Calculated properties

Co2Ge4O12Zr (#125)
functional: r2SCAN+U
B/G: 2.36
longitudinal acoustic velocity: 6.68 km s⁻¹
sound velocity vT (shear mode): 3.48 km s⁻¹
average acoustic velocity: 3.89 km s⁻¹
θ_Debye: 513 K
lower limit of lattice thermal conductivity: 1.5 W/(m K)

Br6RbW (#15)
functional: r2SCAN+U+rVV10
site-resolved magnetic moment (W): 0.77 Bohr magnetons

IrPd2Zn8 (#71)
functional: r²SCAN
single-crystal elastic constant C11: 202 GPa
single-crystal elastic constant C12: 100 GPa
single-crystal elastic constant C13: 131 GPa
single-crystal elastic constant C22: 175 GPa
single-crystal elastic constant C23: 114 GPa
single-crystal elastic constant C33: 152 GPa

GeRbS4Y (#11)
functional: HSE
calculated band-gap energy: 3.1 eV

CaCuMg14O16 (Pmmm)
functional: r2SCAN shifted to the HSE06 gap
index of refraction for a-polarized light (589 nm): 1.81
b-axis refractive index at 589 nm: 1.71
n (E ∥ c, λ = 589 nm): 1.68

AlCs2MnS4 (#70)
functional: r2SCAN+rVV10
formation enthalpy: -1.3 eV per atom

Cu5Li2O14Si4 (#2)
functional: HSE
calculated band-gap energy: 4.1 eV

Rb2TlAgCl4 (Cmcm)
functional: r2SCAN+rVV10
formation enthalpy: -1.6 eV per atom

Rh2SnZn (#123)
functional: r²SCAN
reflectivity at 450 nm: 48 %
reflectivity at 550 nm: 46 %
reflectivity at 633 nm: 51 %
reflectivity at 650 nm: 52 %

AuEuGdTe3 (#11)
functional: r2SCAN+rVV10
site-resolved magnetic moment (Eu): 6.87 Bohr magnetons
site-resolved magnetic moment (Gd): 7.04 Bohr magnetons

Mn2SnCl6 (P-31m)
functional: r2SCAN+U+rVV10
volume: 25 Å³/atom

Fe3Pd3Pt2 (Cmmm)
functional: r²SCAN
volume: 14 Å³/atom

Ba2Cu3CmO6 (#123)
functional: HSE
calculated band-gap energy: 2.1 eV

Ca2LaRh (#63)
functional: r²SCAN
electric field gradient Vzz at Ca: 0.75 ×10²¹ V/m²
asymmetry parameter η of the Ca EFG tensor: 0.53
Ca quadrupolar coupling magnitude: 0.745 MHz
highest nuclear quadrupole resonance frequency of calcium: 0.155 MHz
electric field gradient Vzz at La: -2.84 ×10²¹ V/m²
asymmetry parameter η of the La EFG tensor: 0.42

In3K2Mg5 (#139)
functional: r²SCAN
ε″ (interband, 3 eV): 7.4
ε″ (interband, 5 eV): 1.1

BaHfSb2 (#166)
functional: r2SCAN+rVV10
σ_abs/V for a small spherical nanoparticle in water at λ = 400–700 nm: 15 μm²/μm³
σ_abs/V for a small spherical nanoparticle in water at λ = 700–1350 nm: 5.7 μm²/μm³

NbRh3Ga2 (P4/mmm)
functional: r²SCAN
σ_abs/V for a small spherical nanoparticle in water at λ = 400–700 nm: 13 μm²/μm³
σ_abs/V for a small spherical nanoparticle in water at λ = 700–1350 nm: 4.9 μm²/μm³

SrCl2·2H2O (#15)
functional: r2SCAN+rVV10
m* of holes at 9° from the c-axis: 0.85 mₑ
effective mass of holes at 9° to the bc-plane normal: 7.9 mₑ
m*h,b: 13 mₑ

Pd2TaTi (#123)
functional: r²SCAN
ε″ (interband, 0.5 eV): 65
ε″ (interband, 0.75 eV): 45
ε″ (interband, 1 eV): 40
ε″ (interband, 1.25 eV): 34
ε″ (interband, 1.5 eV): 29
ε″ (interband, 2 eV): 16

BiO8WY2 (#65)
functional: r²SCAN
L*: 48
redness (a*): -5
CIELAB b*: 4
C* value in CIELAB color space: 7

antiperovskite AlCTb3
functional: r²SCAN
plasma frequency ωp: 0.77 eV
rms electron group velocity at EF: 1.93 ×10⁵ m/s
ρλ: 194 ×10⁻¹⁶ Ω m²

AlB2Mo2Ru5 (#127)
functional: r²SCAN
average partial charge on molybdenum by Bader partitioning: 0.91 e
average partial charge on ruthenium by Bader partitioning: -0.72 e
average partial charge on aluminum by Bader partitioning: 2.07 e
average partial charge on boron by Bader partitioning: -0.15 e

indium monosulfide (#58)
functional: r²SCAN
electric field gradient Vzz at In: -15.6 ×10²¹ V/m²
asymmetry parameter η of the In EFG tensor: 0.22
In quadrupolar coupling magnitude: 291 MHz
highest nuclear quadrupole resonance frequency of indium: 48.4 MHz
electric field gradient Vzz at S: -6.40 ×10²¹ V/m²
asymmetry parameter η of the S EFG tensor: 0.40

Ta5NbMo4 (P4/mmm)
functional: r²SCAN
average partial charge on tantalum by Bader partitioning: 0.43 e
average partial charge on niobium by Bader partitioning: 0.12 e
average partial charge on molybdenum by Bader partitioning: -0.57 e